Computed values

With DFT (PBEsol), we obtain for cobalt(II) selenide in Fm-3m (at 3 GPa) a DOS within ~0.2 eV of EF of 1.197 states/eV per atom, a mean Fermi velocity ⟨vF⟩ of 4.164 10⁵ m/s, a G_Hill of 35.29 GPa, an E_Hill of 98.70 GPa, a C11 of 295.8 GPa and a C12 of 94.64 GPa.